DFT results

a-SiO2 of ordinary density, built by bond switching, containing one interstitial Rh atom, electron chemical potential at midgap by r²SCAN+rVV10 on r²SCAN geometries (remark: not checked against measurements; the glass is a bond-switching model) -> equilibrium charge state 1 e
H–Si(100)(2×1) with one Si–H bond per dimer atom, gain peak (mostly the C-H stretch of CH bonded to two C and Hf) in the infrared difference spectrum (after less before, reacting groups only, field normal to the surface, 20 cm-1 line width) of the step Si-H* + Hf(MeCp)2Me(OMe) → Si-Hf(MeCp)2(OMe)* + CH4, cell area 1.2 nm² by r²SCAN+rVV10 (remark: the product may have lower forms) -> ω_harm 3205 cm-1
Mo in Im-3m, interstitial N paired with Mn substituting for Mo, 108 atoms in the defect-free supercell by RPBE on rescaled r²SCAN geometries (remark: not checked against measurements; the functionals find different magnetic states; the interaction reaches far, so further shells and periodic images may matter) -> binding energy (most stable structure identified, positive for attraction and negative for repulsion) 0.775 eV
O vacancy near the interface of SiO2 on the polar faces of 4H-SiC, 3.1 Å into the amorphous SiO2 from interface 1, the Si face, (0001), of 4H-SiC against SiO2, total charge 0, reaction: Si-Si + a free H atom → Si• + H-Si, or a bridge of H by r²SCAN + harmonic transition-state theory (remark: one path at one site in one model; the reactants have a lower arrangement; only H's modes are counted, with one too many at the saddle; no tunnelling; not checked against measurements) -> KIE (kH/kD) of the forward reaction at 125 °C 0.6, KIE (kH/kD) of the forward reaction at 400 °C 0.8
amorphous In-Ga-Zn oxide (In:Ga:Zn = 1:3:6), O atom (bonded to 4 Zn; 3.22 Å from the defect) at interstitial H (charge +1; as a hydroxyl; nearest metals Zn at 2.3 Å, Zn at 2.4 Å, Ga at 2.5 Å, Zn at 2.6 Å and Ga at 2.7 Å) by HSE06 on r²SCAN geometries (remark: such values missed their lab check; a learned potential made the glass) -> ¹⁷O NMR quadrupolar coupling parameter C_Q -3.06 MHz
HfO2 in Pca2_1, complex formed by a Ta-for-Hf substitution and a Si-for-Hf substitution, charge -2, spin 1/2, about C1 symmetry, nucleus: Hf with 7 O at 2.01 to 2.38 Å, 3.36 Å from the atom with the most spin by r²SCAN on HSE06 geometries (remark: hardly checked against measurements for such a metal; the electron may be partly the host's own; the isotropic part lacks core polarization) -> Hf-177 isotropic HFCC 6.76 MHz, ¹⁷⁷Hf anisotropic hyperfine parameter b (A∥ = a + 2b) 0.21 MHz
4H-SiC, complex formed by a C vacancy and a S-for-C substitution, hexagonal–hexagonal C site pair, spin magnetic moment per defect of 1 μB at charge +1 and 0 μB at charge 0 by DFT-r2SCAN (remark: such barriers missed their lab check, and real ones can be far lower) -> classical electron-capture energy barrier from the crossing of the configuration-coordinate curves, initial charge +1 0.40 eV, Marcus activation energy for electron capture by the defect in charge state +1 0.32 eV, classical hole-capture energy barrier from the crossing of the configuration-coordinate curves, initial charge 0 0.71 eV, Marcus barrier for valence-band hole capture by the 0 charge state 0.29 eV
rhombohedral TiBaO3, Mo-for-Ti substitution by DD-RSH-CAM -> photoluminescence linewidth at 300 K for recombination of a valence-band hole with the defect in charge state +1 0.76 eV
H_i in a-In-Sn-Zn-O (In:Sn:Zn = 4:1:1), 150-atom model no. 3 by HSE06 (relaxed in HSE06) + transition-state theory with r²SCAN prefactors (remark: a learned potential made the glass; the activation energy is too high, to judge by measurements on In-Ga-Zn oxides; the highest saddle's energy is only estimated) -> lg(D / cm² s⁻¹) at 100 °C for q = +1 -17.6, lg(D / cm² s⁻¹) at 200 °C for q = +1 -14.0, lg(D / cm² s⁻¹) at 300 °C for q = +1 -11.7, lg(D / cm² s⁻¹) at 400 °C for q = +1 -10.1
N dangling bond (backed by two Si) with added H near the interface of Si3N4 on the polar faces of Al0.25Ga0.75N, a-Si3N4, 5.4 Å from interface 1 on metal-polar Al0.25Ga0.75N(0001) by DFT-r2SCAN (remark: one site in one model; one charge is only metastable; a lower structure may be missing; a form with H as a separate proton is probably lower; the same calculation in HSE06 missed its lab check) -> Et − Ev (+1/0), Al0.25Ga0.75N 0.44 eV
the gas-phase addition WOCl4 + HF → W(OH)Cl4F by PBE0-D3(BJ)//ωB97X-D3(BJ) (remark: not checked against measurements) -> molar reaction enthalpy ΔrH at T = 298 K -3.5 kJ/mol
Cu(111) with O at the transition state for inward diffusion, weakest-bound atom of a 5.9 atoms/nm² O adlayer (3 per supercell), between its preferred adsorption site and its preferred subsurface site in the top 2.15 Å, others still adsorbed by rev-vdW-DF2 (remark: the saddle leads to a state with another adatom moved) -> Δz of O from the topmost clean-surface atoms (positive outward) -0.47 Å, distance d_O–O to the nearest neighbouring O of the overlayer 2.74 Å, atoms-in-molecules (AIM) charge of oxygen -1.01 e
H at an interstitial site in amorphous In-Si oxide (In:Si = 14:1 at. ratio), 152-atom model no. 6 by HISS (remark: a learned potential made the glass; not checked against measurements) -> thermodynamic transition level (+1/-1) below EC (most favorable site per charge state, only hydride configurations at q = -1) -1.20 eV
SnSSe on GaSe with the Se plane at the interface (Se-Sn-S upward), AbbA CaB stacking, bottom-up stacking notation, uppercase anions, strained into a commensurate 1×1 cell by rev-vdW-DF2 (remark: not checked against measurements) -> out-of-plane potential difference (top minus bottom, in vacuum) -360.5 mV, wavenumber of the rigid-layer shear mode 14.4 cm-1, rigid-layer breathing mode frequency 26.0 cm-1
Si0.5Ge0.5(100) surface with OH on the Si atom and H on the Ge atom of every dimer, on alternating sides of the dimer row, etch step (*Ge)(*GeH)(*Si)Si(OH) + HBr(g) → (*Ge)(*Si)SiBr(OH) + *GeH2 (HBr breaking the Si-Ge dimer bond), Si site with initial bond lengths Si–O 1.66 Å, Si–Si 2.36 Å, Si–Ge 2.40 and 2.46 Å, cleavage of the 2.46 Å bond, 1.22 nm² surface cell by HSE06-D3(BJ)//r²SCAN+rVV10 (remark: its k-points omit Γ, so the gap may be too wide; one random arrangement of the alloy) -> calculated band gap of the thin slab before the reaction step, including surface states 1.89 eV, highest occupied level of the slab relative to the vacuum level before reaction -4.99 eV, lowest unoccupied level of the slab relative to the vacuum level before reaction -3.10 eV, calculated thin-slab E_gap incl. surface states after reaction and desorption of any volatile product 1.97 eV, E_HOMO − E_vac of the slab (after the step, any gaseous product desorbed) -5.10 eV, E_LUMO − E_vac of the slab (after the step, any gaseous product desorbed) -3.13 eV
the gas-phase abstraction SiH3N(CH3)2 + CF3 → SiH3N(CH2)(CH3) + CHF3 by ωB97M-V//ωB97X-D3(BJ) -> molar reaction enthalpy ΔrH at T = 298 K -63.8 kJ/mol, Gibbs free energy change for the reaction at 100 °C and 1 bar -66.4 kJ/mol, Gibbs free energy change for the reaction at 200 °C and 1 bar -67.2 kJ/mol, Gibbs free energy change for the reaction at 300 °C and 1 bar -68.1 kJ/mol, Gibbs free energy change for the reaction at 400 °C and 1 bar -69.1 kJ/mol
gas-phase ligand-exchange reaction InH2(CH3) + SiH4 → InH3 + SiH3CH3 by ωB97X-D3(BJ) -> length of the newly formed In–H bond in the first product 1.72 Å, Mayer's bond order for the new indium-hydrogen bond in the first-listed product 0.96, Hirshfeld charge q(In) in the first product 0.45 e, length of the newly formed Si–C bond in the second product 1.87 Å, Mayer bond order of the new Si-C bond in the second product 1.10, Hirshfeld partial charge q(Si) in the second product 0.31 e
gas-phase reaction e⁻ + YCl3·THF → [YCl2·THF]⁺ + Cl + 2 e⁻, thf: tetrahydrofuran by PBE0-D3(BJ)//ωB97X-D3(BJ) (remark: not checked against measurements) -> 0 K thermochemical limit for the reaction 10.85 eV
near-surface O out-diffusion in Ru(10-11), O overlayer of areal density 15.1 nm⁻² (10 atoms per cell), most weakly held atom rising from its optimal site 2.15 to 4.3 Å beneath the surface to its optimal site no more than 2.15 Å beneath it, remainder left adsorbed by BEEF-vdW on rescaled rev-vdW-DF2 geometries (remark: not checked against measurements) -> Ea (overall, without ZPE) 0.94 eV
β-phase Si3N4 (0001) surface with areal densities of 6.0 NH2/nm² and 6.0 NH/nm², band of the rock of CH3 bonded to C (mixed with the C-C stretch of CH3 bonded to C; 2 modes per cell) at the reacting site after the step N-H* + Ru(EtCp)(dmpd) → N-Ru(EtCp)* + Hdmpd (dmpd = 2,4-dimethylpentadienyl), cell area 1.5 nm² by r²SCAN+rVV10 (remark: such values missed their lab check in r2SCAN+rVV10; the product may have lower forms) -> harmonic vibrational frequency of the band's lowest mode 1067 cm-1, upper end of the band's harmonic frequency range 1084 cm-1
amorphous oxide of Ga and Zn in the atomic ratio 1:2, O atom (bonded to 1 Ga and 2 Zn; 3.01 Å from the defect) at an O vacancy (charge 0; the missing O was bonded to 1 Ga and 2 Zn; nearest metals Ga at 1.5 Å, Zn at 1.5 Å, Zn at 2.1 Å, Ga at 3.2 Å and Zn at 3.4 Å) by DFT-r2SCAN (remark: not checked against measurements; a learned potential made the glass; with the core hole its sign may differ) -> O 1s BE shift (initial state only) vs. mean O BE of the defect-free film -0.60 eV, initial-state ΔBE(O 1s) vs. the same atom without the defect -0.04 eV
AlRu in Pm-3m, Re-for-Al substitution by optB86b-vdW on r²SCAN geometries (remark: not checked against measurements) -> Re impurity formation energy, referenced to bulk Re and bulk Al 1.02 eV
IrO2 in P42/mnm, dissolved Os, rich limits set by the pure elements or spontaneous vacancies, ignoring other compounds by optB86b-vdW on r²SCAN geometries (remark: not checked against measurements; this route is in doubt) -> activation energy for interstitial diffusion at equilibrium under Ir-rich conditions, referenced to the most stable site 6.65 eV, activation energy for interstitial diffusion at equilibrium under O-rich conditions, referenced to the most stable site 9.48 eV
amorphous oxide of In and Zn in the atomic ratio 2:1, O atom (bonded to 3 In and 1 Zn; 3.21 Å from the defect) at an O vacancy (charge +2; the missing O was bonded to 3 In and 1 Zn; nearest metals In at 2.3 Å, In at 2.5 Å, In at 2.6 Å, In at 2.8 Å and Zn at 2.9 Å) by HSE06 on r²SCAN geometries (remark: such values missed their lab check; a learned potential made the glass; includes a lasting rearrangement of the glass; the sign means little, as η is near 1) -> ¹⁷O NMR quadrupolar coupling parameter C_Q -2.99 MHz
W in Im-3m, substitutional Y dopant by DFT-r2SCAN -> QTAIM atomic charge q(Y) 1.28 e, μ(Y) 0 μ_B, defect relaxation volume 7.4 Å³, shortest Y-W interatomic distance 2.81 Å
amorphous oxide of In and Zn in the atomic ratio 1:3, In atom (with a share of the trapped electrons; neighbours O at 2.15, 2.18, 2.33 and 2.50 Å; H at 2.40 Å; nearest metal Zn at 2.94 Å; 1.75 Å from the defect) at an O vacancy holding one H (charge -1; as H on metal; the missing O was bonded to 1 In and 3 Zn; nearest metals In at 1.7 Å, Zn at 1.9 Å, Zn at 2.0 Å, Zn at 2.2 Å and Zn at 3.1 Å) by DFT-r2SCAN (remark: such values missed their lab check, which had only other elements; a learned potential made the glass; it may ionize in a larger cell; metals trap two of the electrons, and in HSE06 such forms are almost never as stable as charge +1) -> QCC C_Q for In-115 -279 MHz, electric-field-gradient (EFG) asymmetry η 0.55
amorphous SiO2 with 1.4 free OH groups per nm², one impact of a neutral 5 eV O atom, at normal incidence, lateral offsets 0.34 Å from O (0.6 Å down from the top) and 1.46 Å from Si (1.2 Å down from the top), surface at 0 K by PBEsol on r²SCAN geometries (remark: not checked against measurements; one trajectory, not a mean; a learned potential made the glass) -> long-term energy change, relaxed O-bearing slab and sputtered species at rest, relative to the intact slab plus the free O projectile -2.89 eV
bare tetragonal SrTiO3(001), SrO-ended, ordered monolayer of the amine C12H27N (R-NH2 → RNH2*, R = dodecyl), surface density 3.3 molecules per nm², 1 in each cell by BEEF-vdW on rev-vdW-DF2 geometries (remark: not checked against measurements) -> per-molecule reaction energy ΔEr (from the uncoated surface and gaseous reactant, ΔEr < 0 favorable) -1.28 eV
vitreous In2O3, reaction In-O + H2 → In-H + H-O of one molecule with one In-O bond, single reaction site chosen for low E_product, 2.05 Å bond, first shell of attacked In: 5 O, of leaving O: 3 In, θ at O = 100° and 141° relative to the bond by r²SCAN+rVV10 (remark: a learned potential made the glass) -> zero-point vibrational energy correction for the pre-reactive complex with respect to the separated molecule and glass 0.17 eV
an intermediate of the gas-phase ligand exchange RhCl3 + Al(N(CH3)2)3 → Rh(N(CH3)2)Cl2 + Al(N(CH3)2)2Cl, singlet, with both the old and the new bonds by PW6B95-D3(BJ)//ωB97X-D3(BJ) (remark: not checked against measurements; a ground state's spin is unsure) -> enthalpy change from the free reactants at 298 K -359.2 kJ/mol
unpassivated Ge(100) p(2×2) surface with buckled dimers, reaction AlMe3 → AlMe2* + Me* (dissociative adsorption), 1.28 nm² surface cell by rev-vdW-DF2//r²SCAN+rVV10 (remark: not checked against measurements; a more strongly bound state lies off this path) -> E_ads before reaction (negative = bound) -0.52 eV
a shorted capacitor of polar (Pca21) Hf0.5Zr0.5O2 (001) between W(110) electrodes, 8 cation planes thick, ordered alloy, bcc W strained to fit the film, abrupt single-domain model, polarization counted from cubic fluorite, with 1/6 O removed for each outermost cation at its top interface, polarized toward the top interface by TASK on r²SCAN+rVV10 geometries (remark: not checked against measurements) -> E⊥ in the film (normal to the film plane, negative if opposing P) 2.1 MV/cm